First-principles data

Crystal & System & Functional & Remark & Result \\
\hline
layered Y-doped Pca2₁ ZrO$_2$, Y on 12.5% of cation sites filling adjacent cation planes ⊥ b in turn, with compensating vacancies on 3.12% of O sites & Zr$_{28}$Y$_4$O$_{62}$ cell at its equilibrium lattice parameters & r2SCAN+rVV10 & the polar phase is strongly distorted & cell volume normalized per cation site 34.46 Å³; average polar distortion amplitude per anion, measured from the fluorite positions 0.222 Å \\
(Al, Ta)-codoped t-Hf$_{0.5}$Zr$_{0.5}$O$_2$ (P42/nmc) with dopants on 12.5% and 12.5% of cation sites, respectively & fully relaxed, single Hf$_{12}$Zr$_{12}$Al$_4$Ta$_4$O$_{64}$ SQS & r2SCAN+rVV10 & the tetragonal cell is distorted, and is tetragonal only on average & mean Born effective charge on Al atoms 3.30 e; mean Born effective charge on Hf atoms 5.13 e; mean Born effective charge on Zr atoms 5.27 e; mean Born effective charge on Ta atoms 6.14 e; mean Born effective charge on O atoms -2.54 e \\